gaseous GeF2(NH2)2⁺, doublet, cation of: diaminodifluorogermane
functional: ωB97X-D3(BJ)
angle between two Ge–N bonds: 107 °